crystal & symmetry & system & expt. & functional & remark & result \\
\hline
SnCu₂As₂ & I-42d & using the Cu₂GeAs₂ cell parameters & - & r2SCAN & - & reflectance at 589 nm 50.63 %; refractive index at a wavelength of 589 nm 5.210; imaginary part of the refractive index at 589 nm 1.909; refractive index at a wavelength of 193 nm 1.544; imaginary part of the refractive index at 193 nm 2.306 \\
Rh₃Fe₂Ge & P-3m1 & - & - & r2SCAN & doubtful: two programs disagree under PBEsol & reflectance at 589 nm 54.29 %; refractive index at a wavelength of 589 nm 3.772; imaginary part of the refractive index at 589 nm 3.200; imaginary part of the refractive index at 193 nm 1.891 \\
Al₄CuNi₃ & Pmmm & - & - & r2SCAN & - & reflectance at 589 nm 46.15 %; refractive index at a wavelength of 589 nm 3.185; imaginary part of the refractive index at 589 nm 2.478; refractive index at a wavelength of 193 nm 1.496; imaginary part of the refractive index at 193 nm 2.317 \\
YLuTi2O6 & P-3m1 & - & - & r2SCAN & - & reflectance at 589 nm 22.58 %; refractive index at a wavelength of 589 nm 0.945; imaginary part of the refractive index at 589 nm 1.049; refractive index at a wavelength of 193 nm 2.343; imaginary part of the refractive index at 193 nm 0.691 \\
CrRh2Pb & I4/mmm & +2% biaxial strain in the (001) plane, other dimensions held & - & r2SCAN & - & reflectance at 589 nm 62.13 %; refractive index at a wavelength of 589 nm 3.654; imaginary part of the refractive index at 589 nm 4.115; refractive index at a wavelength of 193 nm 1.546; imaginary part of the refractive index at 193 nm 1.941 \\
MoSe₂ & P-3m1 & - & MoSe2 (2H, P63/mmc): refractive index = 4.8 (at 630 nm, Kramers-Kronig reflectivity) & PBEsol & - & reflectance at 589 nm 44.56 %; refractive index at a wavelength of 589 nm 2.932; imaginary part of the refractive index at 589 nm 2.386; refractive index at a wavelength of 193 nm 1.706; imaginary part of the refractive index at 193 nm 1.732 \\
La₅As₄Bi & I4/mmm & uniaxial [110] strain of -2% & - & r2SCAN & - & reflectance at 589 nm 33.35 %; refractive index at a wavelength of 589 nm 3.167; imaginary part of the refractive index at 589 nm 1.281; refractive index at a wavelength of 193 nm 1.518; imaginary part of the refractive index at 193 nm 2.471 \\
Mg3IrO6 & R-3 & +2% biaxial strain in the (0001) plane & - & revTPSS & - & reflectance at 589 nm 31.82 %; refractive index at a wavelength of 589 nm 1.405; imaginary part of the refractive index at 589 nm 1.568; refractive index at a wavelength of 193 nm 1.834; imaginary part of the refractive index at 193 nm 1.351 \\
MnSe & P-3m1 & (0001) plane strained biaxially by +1% & unstrained MnSe (Fm-3m): refractive index = 2.83 (extrapolated to infinite wavelength) & HSE06+BSE & - & reflectance at 589 nm 20.82 %; refractive index at a wavelength of 589 nm 2.678 \\
MgHg₃CdSe₅ & Imm2 & P = 3 GPa & - & B3LYP & - & reflectance at 589 nm 24.35 %; refractive index at a wavelength of 589 nm 2.853; refractive index at a wavelength of 193 nm 2.429; imaginary part of the refractive index at 193 nm 1.479 \\
CaMg2Ag4 & I4/mmm & - & - & PBEsol & - & reflectance at 589 nm 80.90 %; refractive index at a wavelength of 589 nm 0.938; imaginary part of the refractive index at 589 nm 3.986; refractive index at a wavelength of 193 nm 0.826; imaginary part of the refractive index at 193 nm 1.413 \\
MgGa2Te4 & I422 & at 2 GPa & - & PBEsol & - & reflectance at 589 nm 47.74 %; refractive index at a wavelength of 589 nm 4.631; imaginary part of the refractive index at 589 nm 1.932; refractive index at a wavelength of 193 nm 1.176; imaginary part of the refractive index at 193 nm 2.314 \\
Ti₃CrC₂N₂ & P-6m2 & using the CrMo₃C₂N₂ cell parameters & - & r2SCAN & - & reflectance at 589 nm 48.18 %; refractive index at a wavelength of 589 nm 3.617; imaginary part of the refractive index at 589 nm 2.570; refractive index at a wavelength of 193 nm 2.210; imaginary part of the refractive index at 193 nm 2.044 \\
PdLa₂As₂ & P6₃/mmc & P = 1 GPa & - & r2SCAN & - & reflectance at 589 nm 36.28 %; refractive index at a wavelength of 589 nm 3.103; imaginary part of the refractive index at 589 nm 1.626; refractive index at a wavelength of 193 nm 1.846; imaginary part of the refractive index at 193 nm 2.155 \\
AuGeSb & F-43m & uniaxial strain ∥ [110]: +3%, transverse dimensions constant & - & r2SCAN-L & - & reflectance at 589 nm 69.63 %; refractive index at a wavelength of 589 nm 2.701; imaginary part of the refractive index at 589 nm 4.678; refractive index at a wavelength of 193 nm 0.648; imaginary part of the refractive index at 193 nm 2.118 \\
Sc₃As₂Se & P-3m1 & uniaxial [11-20] strain of +1.5% & - & PBEsol & - & reflectance at 589 nm 35.91 %; refractive index at a wavelength of 589 nm 3.288; imaginary part of the refractive index at 589 nm 1.461; refractive index at a wavelength of 193 nm 1.820; imaginary part of the refractive index at 193 nm 2.032 \\